Computed values

compound; space group; case; functional; remark; result
extra In atom in H-free amorphous silicon oxycarbide with 9% C; -; total charge +1, EF halfway between the band edges, sample mean over cells with the metal at each cell's lowest-energy site; r²SCAN; "not checked against measurements; the glass is a bond-switching model"; "solution energy with bulk indium as the reference state 0.45 eV; formation energy with μ_In set to the energy of an isolated In atom -1.95 eV"
Ti(NH)F(a) → TiF(a) + NH(a), TiN(100), N/Ti termination; -; -; rev-vdW-DF2; -; "d(Ti–N) at the transition state for the bond being cleaved 3.93 Å; absolute value of the transition-state imaginary frequency, frozen slab 49 cm^-1; Bader charge on the adsorbate in the transition state (net) -0.51 e; ZPE difference between transition state and initial state -0.03 eV"
Mo(CH3NCH2)(N(CH3)2) adsorbed on Mo/N-terminated β-Mo2N(001); -; -; rev-vdW-DF2; -; d(C–H) in the adsorbate 1.15 Å
In-Ga-Zn oxide (amorphous, 2:3:1 metal atomic ratio); -; "Zn atom (bonded to 5 O; 3.86 Å from the defect) at an O vacancy holding one H (charge -1; as H on metal; the missing O was bonded to 1 In, 2 Ga and 1 Zn; nearest metals Zn at 1.5 Å, Ga at 1.8 Å, Ga at 2.1 Å, Zn at 2.6 Å and In at 3.6 Å)"; HSE06 on r2SCAN geometries; "such values missed their lab check; a learned potential made the glass; metals trap two of the electrons, and in HSE06 such forms are almost never as stable as charge +1; the sign means little, as η is near 1"; ⁶⁷Zn quadrupolar coupling constant C_Q 19.0 MHz
Sc-doped wurtzite GaN with Sc on 25% of cation sites; -; (0001)-oriented film at +2% biaxial strain, single Ga36Sc12N48 special quasirandom structure; LDA; not checked against measurements; longitudinal bulk acoustic wave velocity along the c axis, open circuit 6.99 km/s
hydrogenated amorphous silicon carbonitride (SiCN:H) with 39% H (modelled as Si36N22C28H54); -; reaction Si-H + HBr → Si-Br + H2 of one molecule with one Si-H bond, at one 1.5 Å bond picked for a low transition state, with the attacked Si bonded to 1 H, 1 N and 2 C, and the leaving H to 1 Si; transition-state theory on r2SCAN+rVV10; "not checked against measurements; the glass is a bond-switching model; the highest of 2 saddles; no tunnelling or back reaction"; log10(A/s⁻¹) at 900 °C (ZPE term included in A) 13.6
wurtzite AlN with Zn on 25% of the cation sites and Ti on 25% of the cation sites; -; stress-free, one quasi-random Al24Zn12Ti12N48 cell; HSE06; -; "static relative permittivity εr normal to c at constant strain 10.61; static dielectric constant parallel to c at constant strain, ε∥^S 12.97"
dissociative electron attachment to gas-phase Co(CO)3 producing Co(CO)2⁻ and CO; -; -; ωB97M-V//ωB97X-D3(BJ); "not checked against measurements; a ground state's spin is unsure; spin-contaminated"; Eth (thermochemical, 0 K) 0.45 eV
bare Cu(111) slab; -; "reaction [C4H9O3P]H* + Ru(EtCp)2 → [C4H9O3P]Ru(EtCp)* + EtCpH (Ru(EtCp)2 = bis(ethylcyclopentadienyl)ruthenium) at a full inhibitor layer of butylphosphonic acid (bound by BuPO3H2 → PC4H10O3* + ½ H2; 5.4 per nm²), A = 1.48 nm², P = 10 Pa"; transition-state theory on optB88-vdW//r2SCAN+rVV10; "not checked against measurements; from a constrained structure, not a true saddle; with estimated vibrations"; log10 of the rate constant from the adsorbed state in s⁻¹ at 250 °C -49.2
F-covered Ru(0001) at a coverage of 23.8 F atoms/nm², starting from the clean surface; -; removal of one surface atom as RuF5(g), periodic surface cell, 0.76 nm² in area; RPBE//r2SCAN+rVV10; "not checked against measurements; a rebuilt layer, which a real surface needn't reach; an upper bound"; removal energy of the most easily removed site found, with surface species providing any ligands -0.06 eV
aqueous conversion of [Ru(S2O3)(H2O)5]⁺ (octahedral, doublet, ligand bound by 1 S) to [Ru(S2O3)(H2O)4]⁺ (octahedral, doublet, ligand bound by 1 S and 1 sulfuryl O); -; "balanced by liquid water; ligand, in any protonation state: thiosulfate"; r2SCAN-D4/SMD//B3LYP-D4 with no outer waters; not checked against measurements; standard-state Gibbs free energy change (25 °C) 12.1 kJ/mol
Ge(110), with one H on each top Ge atom; -; etch step (*Ge)(*GeH)2GeF + HF(g) → (*Ge)(*GeH)GeF2 + *GeH2 (HF breaking the Ge-Ge chain bond), 1.36 nm² cell; HSE06-D3(BJ)//r2SCAN+rVV10; its k-points omit Γ, so the gap may be too wide; "calculated HOMO–LUMO gap of the thin slab before the step, including surface states 2.48 eV; vacuum-aligned HOMO level of the starting slab -5.36 eV; vacuum-referenced lowest unoccupied eigenvalue of the slab prior to the step -2.88 eV; calculated energy gap Eg of the thin slab with its surface states at the transition state 2.18 eV; calculated electronic band gap of the product-adsorbed thin slab, with surface states included 2.41 eV"
gaseous SiHI2; -; name: diiodosilyl radical; B2GP-PLYP-D3(BJ)//ωB97X-D3(BJ); not checked against measurements; "vertical IE 8.09 eV; EA_v 1.79 eV; adiabatic electron affinity Eea 2.69 eV; anion VDE 3.21 eV"
third intermediate in the aqueous cleavage of the Si-N bond of Si(NHSiH3)2(OH)-NHSiH3 (a cluster model of silicon nitride) by water (helped by H3PO4); -; "3 further explicit waters, etchant at 1 mol/L, associative path; at this point: adduct"; ωB97M-V/SMD//B3LYP-D4; -; "Wiberg bond index of the Si–N bond to the leaving group 0.44; IAO net charge q(Si) of the central atom 1.73 e; IAO charge on the leaving N -0.92 e"
alpha-quartz SiO2; P3221; C interstitial defect (C(i)), spin-polarized, total moment 1 μB at charge state -1 and 0 μB at charge state -2; HSE06; -; "ΔQ in the one-dimensional configuration coordinate diagram (-1/-2) 1.91 amu^½ Å; ΔR_max between charge states -1 and -2 0.18 Å"
the aqueous cleavage of the Hf-O bond of Hf(OH)3-OHf(OH)3 (a cluster model of HfO2) by oxalic acid; -; 3 further explicit waters, etchant at 1 mol/L, a path on which the metal first binds the new group; ωB97M-V/SMD//B3LYP-D4; "this method missed its lab check; no saddle was found, so a constrained structure stands in for it; includes the metal's uptake of water; the metal may hold too few waters; forms with a further bridge, which can be much lower, were left out"; TS3 electronic energy (Hf-O bond breaks, vs. free reactants) -171.7 kJ/mol
abstraction reaction SiH3N(CH3)2 + Cl → SiH2N(CH3)2 + HCl in the gas phase; -; -; PBE0-D3(BJ)//ωB97X-D3(BJ); -; enthalpy of reaction at 298 K -70.7 kJ/mol
bare Mo(110) slab; -; "reaction iPrOH → C3H7O* + H* (by C-H scission; iPrOH = isopropanol), 1.12 nm² of surface per supercell"; r2SCAN+rVV10; -; "qB(reacting C, TS) from Bader charge analysis -0.23 e; qB(reacting H, TS) from Bader charge analysis -0.20 e"
LaCuAl3; I4mm; geometry optimized at the r²SCAN level; HSE06; -; Fermi velocity averaged over the Fermi surface 8.88 ×10⁵ m/s
SiCl2CH2CHCH2(a) → CH2CHCH2(a) + SiCl2(a), NiSi(111), Ni/Si termination; -; -; harmonic transition-state theory on rev-vdW-DF2; "this method missed its lab check on barriers; the saddle has no imaginary mode on a rigid slab"; "base-10 logarithm of the forward reaction rate constant in s⁻¹ at 200 °C -1.8; base-10 logarithm of the forward reaction rate constant in s⁻¹ at 300 °C 0.8; base-10 logarithm of the forward reaction rate constant in s⁻¹ at 400 °C 2.6; log10 of the site-normalized backward rate constant in s⁻¹ at unit coverages, 300 °C -3.1"
Rh4Pb5; Fmmm; r2SCAN structure, axes a < b < c; r2SCAN + SOC; -; "G/A (ballistic) across (001) 0.293 ×10¹⁵ S/m²; G/A (ballistic) across (100) 0.199 ×10¹⁵ S/m²; G/A (ballistic) across (010) 0.199 ×10¹⁵ S/m²; G/A (ballistic) across (110) 0.207 ×10¹⁵ S/m²; G/A (ballistic) across (101) 0.206 ×10¹⁵ S/m²; G/A (ballistic) across (011) 0.223 ×10¹⁵ S/m²"
non-crystalline Al2O3 with 7.2 surface OH groups per square nanometer; -; "reaction MoCl5 → MoCl4* + Cl* at a full inhibitor layer of ethanol (bound by EtOH + OH* → C2H5O* + H2O; 5.4 per nm²), A = 1.11 nm², P = 10 Pa"; transition-state theory on optB88-vdW//r2SCAN+rVV10; "not checked against measurements; from a constrained structure, not a true saddle; one patch of a glass that a learned potential made; the product can fall back, so it assumes a further step that takes 1 s; the slab has a lower form; the top may be a constrained point on the way into the layer; with estimated vibrations"; "log10(r_net / s⁻¹) per site at 250 °C, competing reactions neglected -16.9; log10(r_net / s⁻¹) per site at 400 °C, competing reactions neglected -16.2; log10(r_net / s⁻¹) per site at 550 °C, competing reactions neglected -15.7"
Rh(111) (clean surface); -; "Cl atom (in AlCl2; bonded to Al, and to Rh of the surface) of reacted AlCl3 (split into AlCl2 (on Rh) and Cl (on Rh)), adsorbed at an areal density of 1.01/nm²"; PBEsol ΔSCF on r2SCAN+rVV10 geometries; "not checked against measurements; other products may be lower"; BE(Cl 2p3/2) + Φ(adsorbate-free surface) − BE(Cl 2p3/2, Cl bonded to Al in AlCl3 gas) -2.60 eV
gaseous Bi(SH)3; -; name: tris(sulfanyl)bismuth; PBE0-D3(BJ)//ωB97X-D3(BJ); not checked against measurements; "vertical IE 8.86 eV; adiabatic ionisation potential (AIP) 8.38 eV; EA_v 0.82 eV; adiabatic electron affinity Eea 1.50 eV; anion VDE 2.82 eV"